First-principles data

Within r2SCAN + SOC, InTeS (space group P21/c) (remark: The undoped crystal's own electrons and holes change the coefficient by 10 μV/K or more up to 10¹⁹ per cm³ at 300 K, up to 10²⁰ at 600 K and up to 10²⁰ at 900 K, and the second set's often at heavier doping and lower temperature too. Those values hang on the gap, and on giving electrons and holes the same relaxation time. r2SCAN usually makes a gap too narrow. HSE06 gives these bands a gap of 0.46 eV) is found to have a S (undoped, highest-σ direction, 300 K) of 346 μV K⁻¹, a S (undoped, highest-σ direction, 600 K) of 264 μV K⁻¹, a S (undoped, highest-σ direction, 900 K) of 220 μV K⁻¹, an intrinsic Seebeck coefficient along the second most conductive axis at 300 K of -102 μV K⁻¹, an intrinsic Seebeck coefficient along the second most conductive axis at 600 K of -49 μV K⁻¹ and an intrinsic Seebeck coefficient along the second most conductive axis at 900 K of -41 μV K⁻¹.

Within r2SCAN + SOC, LaYCu2O2Te2 (space group P4mm, no. 99) is found to have an intrinsic Seebeck coefficient at 900 K of 90 μV K⁻¹.

Within HSE06 + SOC, Zn2SiTe4 (space group I-42m, no. 121) is found to have an intrinsic Seebeck coefficient at 900 K of 5 μV K⁻¹.

Within r2SCAN + SOC, NaNiIO6 (space group P312, no. 149) (remark: The holes are so heavy that they may hop rather than move in bands, which the calculation assumes) is found to have an undoped a-axis Seebeck coefficient at 900 K of -204 μV K⁻¹ and a Seebeck tensor component Scc at 900 K without doping of 52 μV K⁻¹.

Within r2SCAN + SOC, Cu2ZnTiS4 (space group I-42m, no. 121) (remark: The undoped crystal's own electrons and holes change the coefficient by 10 μV/K or more up to 10¹⁸ per cm³ at 600 K and up to 10¹⁹ at 900 K, and the second set's often at heavier doping and lower temperature too. Those values, of which some even have their sign reversed, hang on the gap, and on giving electrons and holes the same relaxation time. r2SCAN usually makes a gap too narrow. HSE06 gives these bands a gap of 1.64 eV) is found to have an undoped a-axis Seebeck coefficient at 600 K of -221 μV K⁻¹, an undoped a-axis Seebeck coefficient at 900 K of -170 μV K⁻¹, a Seebeck tensor component Scc at 600 K without doping of -46 μV K⁻¹ and a Seebeck tensor component Scc at 900 K without doping of 5 μV K⁻¹.

BaRh2B2 (space group I4/mmm, no. 139) was studied in r2SCAN + SOC (remark: The undoped crystal's own electrons and holes change the coefficient by 10 μV/K or more up to 10²¹ per cm³ at 300 K, up to 10²¹ at 600 K and up to 10²¹ at 900 K, and the second set's often at heavier doping and lower temperature too. Those values hang on the overlap, and on giving electrons and holes the same relaxation time. r2SCAN can close a real gap), where its intrinsic Seebeck coefficient at 300 K equals 14 μV K⁻¹, its intrinsic Seebeck coefficient at 600 K equals 18 μV K⁻¹ and its intrinsic Seebeck coefficient at 900 K equals 16 μV K⁻¹.

AgIn3P2Se2 (space group P-4m2, no. 115) was studied in r2SCAN + SOC (remark: The undoped crystal's own electrons and holes change the coefficient by 10 μV/K or more up to 10¹⁸ per cm³ at 600 K and up to 10¹⁹ at 900 K, and the second set's often at heavier doping and lower temperature too. Those values, of which some even have their sign reversed, hang on the gap, and on giving electrons and holes the same relaxation time. r2SCAN usually makes a gap too narrow. HSE06 gives these bands a gap of 0.92 eV), where its intrinsic Seebeck coefficient at 300 K equals -590 μV K⁻¹, its intrinsic Seebeck coefficient at 600 K equals -287 μV K⁻¹ and its intrinsic Seebeck coefficient at 900 K equals -188 μV K⁻¹.

NdPt3B (space group P4mm) was studied in HSE, where its intrinsic Seebeck coefficient at 300 K equals 0 μV K⁻¹, its intrinsic Seebeck coefficient at 600 K equals 1 μV K⁻¹ and its intrinsic Seebeck coefficient at 900 K equals 1 μV K⁻¹.

Within r2SCAN + SOC, ZnGa2Te4 (space group P-42m, no. 111) (remark: The undoped crystal's own electrons and holes change the coefficient by 10 μV/K or more up to 10¹⁸ per cm³ at 900 K, and the second set's often at heavier doping and lower temperature too. Those values hang on the gap, and on giving electrons and holes the same relaxation time. r2SCAN usually makes a gap too narrow. HSE06 gives these bands a gap of 1.08 eV) is found to have an undoped a-axis Seebeck coefficient at 600 K of -249 μV K⁻¹, an undoped a-axis Seebeck coefficient at 900 K of -186 μV K⁻¹, a Seebeck tensor component Scc at 600 K without doping of -374 μV K⁻¹ and a Seebeck tensor component Scc at 900 K without doping of -263 μV K⁻¹.

Ba2WS5 (space group I4mm, no. 107) was studied in r2SCAN + SOC (remark: The undoped crystal's own electrons and holes change the coefficient by 10 μV/K or more up to 10¹⁸ per cm³ at 600 K and up to 10¹⁹ at 900 K, and the second set's often at heavier doping and lower temperature too. Those values hang on the gap, and on giving electrons and holes the same relaxation time. r2SCAN usually makes a gap too narrow. HSE06 gives these bands a gap of 1.20 eV), where its undoped a-axis Seebeck coefficient at 600 K equals 35 μV K⁻¹, its undoped a-axis Seebeck coefficient at 900 K equals 23 μV K⁻¹, its Seebeck tensor component Scc at 600 K without doping equals -151 μV K⁻¹ and its Seebeck tensor component Scc at 900 K without doping equals -137 μV K⁻¹.

Within r2SCAN + SOC, LiYGa4 (space group P-6m2, no. 187) (remark: The undoped crystal's own electrons and holes change the coefficient by 10 μV/K or more up to 10²⁰ per cm³ at 300 K, up to 10²⁰ at 600 K and up to 10²⁰ at 900 K, and the second set's often at heavier doping and lower temperature too. Those values, of which some even have their sign reversed, hang on the overlap, and on giving electrons and holes the same relaxation time. r2SCAN can close a real gap. HSE06 gives these bands no gap) is found to have an intrinsic Seebeck coefficient at 300 K of -14 μV K⁻¹, an intrinsic Seebeck coefficient at 600 K of -26 μV K⁻¹ and an intrinsic Seebeck coefficient at 900 K of -34 μV K⁻¹.

Within HSE06 + SOC, MgHfPd2Bi2 (space group I-42d, no. 122) is found to have an undoped a-axis Seebeck coefficient at 300 K of 43 μV K⁻¹, an undoped a-axis Seebeck coefficient at 600 K of 36 μV K⁻¹, an undoped a-axis Seebeck coefficient at 900 K of 18 μV K⁻¹, a Seebeck tensor component Scc at 300 K without doping of 4 μV K⁻¹, a Seebeck tensor component Scc at 600 K without doping of 28 μV K⁻¹ and a Seebeck tensor component Scc at 900 K without doping of 36 μV K⁻¹.

Within r2SCAN + SOC, Be2SnSiAs4 (space group I-4, no. 82) (remark: The undoped crystal's own electrons and holes change the coefficient by 10 μV/K or more up to 10¹⁸ per cm³ at 900 K, and the second set's often at heavier doping and lower temperature too. Those values hang on the gap, and on giving electrons and holes the same relaxation time. r2SCAN usually makes a gap too narrow. HSE06 gives these bands a gap of 1.20 eV) is found to have an undoped a-axis Seebeck coefficient at 600 K of -66 μV K⁻¹, an undoped a-axis Seebeck coefficient at 900 K of -28 μV K⁻¹, a Seebeck tensor component Scc at 600 K without doping of 321 μV K⁻¹ and a Seebeck tensor component Scc at 900 K without doping of 292 μV K⁻¹.

Ga4BiAs3 (space group Amm2, no. 38) was studied in r2SCAN + SOC (remark: The undoped crystal's own electrons and holes change the coefficient by 10 μV/K or more up to 10¹⁹ per cm³ at 300 K, up to 10²⁰ at 600 K and up to 10²⁰ at 900 K, and the second set's often at heavier doping and lower temperature too. Those values, of which some even have their sign reversed, hang on the overlap, and on giving electrons and holes the same relaxation time. r2SCAN can close a real gap. HSE06 gives these bands a gap of 0.04 eV), where its undoped a-axis Seebeck coefficient at 300 K equals 16 μV K⁻¹, its undoped a-axis Seebeck coefficient at 600 K equals 20 μV K⁻¹, its undoped a-axis Seebeck coefficient at 900 K equals 5 μV K⁻¹, its undoped b-axis Seebeck coefficient at 300 K equals -14 μV K⁻¹, its undoped b-axis Seebeck coefficient at 600 K equals -76 μV K⁻¹ and its undoped b-axis Seebeck coefficient at 900 K equals -116 μV K⁻¹.

Within HSE06 + SOC, AgIn2SbTe2 (space group I-4m2) is found to have an intrinsic Seebeck coefficient at 300 K of -374 μV K⁻¹, an intrinsic Seebeck coefficient at 600 K of -190 μV K⁻¹ and an intrinsic Seebeck coefficient at 900 K of -132 μV K⁻¹.

zinc-blende BP (space group F-43m, no. 216) was studied in HSE06 + SOC, where its intrinsic Seebeck coefficient at 900 K equals -69 μV K⁻¹.

CuGaSeS (space group Cc) was studied in HSE06 + SOC, where its S (undoped, highest-σ direction, 900 K) equals -502 μV K⁻¹, its intrinsic Seebeck coefficient along the second most conductive axis at 900 K equals -706 μV K⁻¹ and its undoped Seebeck coefficient along the third-best conducting direction at 900 K equals -630 μV K⁻¹.

Within r2SCAN + SOC, beta1-NiZn (remark: The undoped crystal's own electrons and holes change the coefficient by 10 μV/K or more up to 10²¹ per cm³ at 300 K, up to 10²¹ at 600 K and up to 10²¹ at 900 K, and the second set's often at heavier doping and lower temperature too. Those values, of which some even have their sign reversed, hang on the overlap, and on giving electrons and holes the same relaxation time) is found to have an intrinsic Seebeck coefficient at 300 K of -3 μV K⁻¹, an intrinsic Seebeck coefficient at 600 K of -7 μV K⁻¹ and an intrinsic Seebeck coefficient at 900 K of -10 μV K⁻¹.

W3MoSe4S4 (space group P-6m2, no. 187) was studied in HSE06 + SOC, where its undoped a-axis Seebeck coefficient at 600 K equals -248 μV K⁻¹ and its undoped a-axis Seebeck coefficient at 900 K equals -201 μV K⁻¹.

BeGeAsP (space group Cc) was studied in r2SCAN + SOC (remark: The undoped crystal's own electrons and holes change the coefficient by 10 μV/K or more up to 10¹⁸ per cm³ at 900 K, and the second set's often at heavier doping and lower temperature too. Those values hang on the gap, and on giving electrons and holes the same relaxation time. r2SCAN usually makes a gap too narrow. HSE06 gives these bands a gap of 1.33 eV), where its S (undoped, highest-σ direction, 600 K) equals 185 μV K⁻¹, its S (undoped, highest-σ direction, 900 K) equals 110 μV K⁻¹, its intrinsic Seebeck coefficient along the second most conductive axis at 600 K equals -105 μV K⁻¹, its intrinsic Seebeck coefficient along the second most conductive axis at 900 K equals -32 μV K⁻¹, its undoped Seebeck coefficient along the third-best conducting direction at 600 K equals 14 μV K⁻¹ and its undoped Seebeck coefficient along the third-best conducting direction at 900 K equals 84 μV K⁻¹.

Bi2MoO6 (space group Cmce, no. 64) was studied in r2SCAN + SOC (remark: The undoped crystal's own electrons and holes change the coefficient by 10 μV/K or more up to 10¹⁹ per cm³ at 600 K and up to 10²⁰ at 900 K, and the second set's often at heavier doping and lower temperature too. Those values, of which some even have their sign reversed, hang on the gap, and on giving electrons and holes the same relaxation time. r2SCAN usually makes a gap too narrow. HSE06 gives these bands a gap of 1.02 eV), where its undoped a-axis Seebeck coefficient at 300 K equals -695 μV K⁻¹, its undoped a-axis Seebeck coefficient at 600 K equals -351 μV K⁻¹, its undoped a-axis Seebeck coefficient at 900 K equals -235 μV K⁻¹, its undoped b-axis Seebeck coefficient at 300 K equals 935 μV K⁻¹, its undoped b-axis Seebeck coefficient at 600 K equals 634 μV K⁻¹ and its undoped b-axis Seebeck coefficient at 900 K equals 517 μV K⁻¹.

NaLi3Si6 (space group Pnma, no. 62) was studied in r2SCAN + SOC (remark: The undoped crystal's own electrons and holes change the coefficient by 10 μV/K or more up to 10¹⁸ per cm³ at 300 K, up to 10¹⁹ at 600 K and up to 10²⁰ at 900 K, and the second set's often at heavier doping and lower temperature too. Those values hang on the gap, and on giving electrons and holes the same relaxation time. r2SCAN usually makes a gap too narrow. HSE06 gives these bands a gap of 0.47 eV), where its undoped a-axis Seebeck coefficient at 300 K equals 374 μV K⁻¹, its undoped a-axis Seebeck coefficient at 600 K equals 196 μV K⁻¹, its undoped a-axis Seebeck coefficient at 900 K equals 141 μV K⁻¹, its undoped b-axis Seebeck coefficient at 300 K equals -340 μV K⁻¹, its undoped b-axis Seebeck coefficient at 600 K equals -223 μV K⁻¹ and its undoped b-axis Seebeck coefficient at 900 K equals -190 μV K⁻¹.

Within r2SCAN + SOC, CaCu2Si2 (space group I4/mmm, no. 139) (remark: The undoped crystal's own electrons and holes change the coefficient by 10 μV/K or more up to 10²¹ per cm³ at 300 K, up to 10²¹ at 600 K and up to 10²¹ at 900 K, and the second set's often at heavier doping and lower temperature too. Those values hang on the overlap, and on giving electrons and holes the same relaxation time. r2SCAN can close a real gap) is found to have an undoped a-axis Seebeck coefficient at 300 K of 0 μV K⁻¹, an undoped a-axis Seebeck coefficient at 600 K of 0 μV K⁻¹, an undoped a-axis Seebeck coefficient at 900 K of 0 μV K⁻¹, a Seebeck tensor component Scc at 300 K without doping of 4 μV K⁻¹, a Seebeck tensor component Scc at 600 K without doping of 7 μV K⁻¹ and a Seebeck tensor component Scc at 900 K without doping of 10 μV K⁻¹.

Zr2TiPd4As4 (space group Pm, no. 6) was studied in r2SCAN + SOC (remark: The undoped crystal's own electrons and holes change the coefficient by 10 μV/K or more up to 10²⁰ per cm³ at 300 K, up to 10²¹ at 600 K and up to 10²¹ at 900 K, and the second set's often at heavier doping and lower temperature too. Those values, of which some even have their sign reversed, hang on the overlap, and on giving electrons and holes the same relaxation time. r2SCAN can close a real gap. HSE06 gives these bands no gap), where its S (undoped, highest-σ direction, 300 K) equals -11 μV K⁻¹, its S (undoped, highest-σ direction, 600 K) equals -10 μV K⁻¹, its S (undoped, highest-σ direction, 900 K) equals -7 μV K⁻¹, its intrinsic Seebeck coefficient along the second most conductive axis at 300 K equals 17 μV K⁻¹, its intrinsic Seebeck coefficient along the second most conductive axis at 600 K equals 34 μV K⁻¹ and its intrinsic Seebeck coefficient along the second most conductive axis at 900 K equals 46 μV K⁻¹.

Within r2SCAN + SOC, Ca5Ga2Sb6 (space group Pbam, no. 55) (remark: The undoped crystal's own electrons and holes change the coefficient by 10 μV/K or more up to 10¹⁹ per cm³ at 300 K, up to 10²⁰ at 600 K and up to 10²⁰ at 900 K, and the second set's often at heavier doping and lower temperature too. Those values, of which some even have their sign reversed, hang on the gap, and on giving electrons and holes the same relaxation time. r2SCAN usually makes a gap too narrow. HSE06 gives these bands a gap of 0.30 eV) is found to have a Seebeck tensor component Scc at 300 K without doping of 7 μV K⁻¹, a Seebeck tensor component Scc at 600 K without doping of 12 μV K⁻¹ and a Seebeck tensor component Scc at 900 K without doping of 19 μV K⁻¹.

Within r2SCAN + SOC, Y6PdBr10 (space group P-1, no. 2) (remark: The undoped crystal's own electrons and holes change the coefficient by 10 μV/K or more up to 10¹⁹ per cm³ at 600 K and up to 10²⁰ at 900 K, and the second set's often at heavier doping and lower temperature too. Those values, of which some even have their sign reversed, hang on the gap, and on giving electrons and holes the same relaxation time. r2SCAN usually makes a gap too narrow. HSE06 gives these bands a gap of 0.72 eV) is found to have an undoped Seebeck coefficient along the third-best conducting direction at 300 K of -251 μV K⁻¹, an undoped Seebeck coefficient along the third-best conducting direction at 600 K of -264 μV K⁻¹ and an undoped Seebeck coefficient along the third-best conducting direction at 900 K of -224 μV K⁻¹.

Th2Re2Si2C (space group C2/m) was studied in r2SCAN + SOC (remark: The undoped crystal's own electrons and holes change the coefficient by 10 μV/K or more up to 10²¹ per cm³ at 300 K, up to 10²¹ at 600 K and up to 10²¹ at 900 K, and the second set's often at heavier doping and lower temperature too. Those values, of which some even have their sign reversed, hang on the overlap, and on giving electrons and holes the same relaxation time. r2SCAN can close a real gap. HSE06 gives these bands no gap), where its S (undoped, highest-σ direction, 300 K) equals -15 μV K⁻¹, its S (undoped, highest-σ direction, 600 K) equals -17 μV K⁻¹, its S (undoped, highest-σ direction, 900 K) equals -20 μV K⁻¹, its intrinsic Seebeck coefficient along the second most conductive axis at 300 K equals -25 μV K⁻¹, its intrinsic Seebeck coefficient along the second most conductive axis at 600 K equals -42 μV K⁻¹ and its intrinsic Seebeck coefficient along the second most conductive axis at 900 K equals -48 μV K⁻¹.

Sr5Bi2Te2S6 (space group P-3m1, no. 164) was studied in HSE06 + SOC, where its intrinsic Seebeck coefficient at 300 K equals -555 μV K⁻¹, its intrinsic Seebeck coefficient at 600 K equals -332 μV K⁻¹ and its intrinsic Seebeck coefficient at 900 K equals -244 μV K⁻¹.

Within HSE06 + SOC, HfZr2Se6 (space group P-3m1, no. 164) is found to have an undoped a-axis Seebeck coefficient at 600 K of -136 μV K⁻¹ and an undoped a-axis Seebeck coefficient at 900 K of -112 μV K⁻¹.

Within HSE06 + SOC, Ba2TiSe2S2 (space group I4/mmm) is found to have an undoped a-axis Seebeck coefficient at 300 K of -602 μV K⁻¹, an undoped a-axis Seebeck coefficient at 600 K of -342 μV K⁻¹, an undoped a-axis Seebeck coefficient at 900 K of -236 μV K⁻¹, a Seebeck tensor component Scc at 300 K without doping of 797 μV K⁻¹, a Seebeck tensor component Scc at 600 K without doping of 514 μV K⁻¹ and a Seebeck tensor component Scc at 900 K without doping of 432 μV K⁻¹.

BaAlSiH (space group P3m1) was studied in HSE06 + SOC, where its undoped a-axis Seebeck coefficient at 600 K equals -407 μV K⁻¹, its undoped a-axis Seebeck coefficient at 900 K equals -299 μV K⁻¹, its Seebeck tensor component Scc at 600 K without doping equals -236 μV K⁻¹ and its Seebeck tensor component Scc at 900 K without doping equals -226 μV K⁻¹.

Sr5Sb3F (space group I4/mcm, no. 140) was studied in r2SCAN + SOC (remark: The undoped crystal's own electrons and holes change the coefficient by 10 μV/K or more up to 10¹⁸ per cm³ at 900 K, and the second set's often at heavier doping and lower temperature too. Those values hang on the gap, and on giving electrons and holes the same relaxation time. r2SCAN usually makes a gap too narrow. HSE06 gives these bands a gap of 0.99 eV), where its intrinsic Seebeck coefficient at 600 K equals 64 μV K⁻¹ and its intrinsic Seebeck coefficient at 900 K equals 15 μV K⁻¹.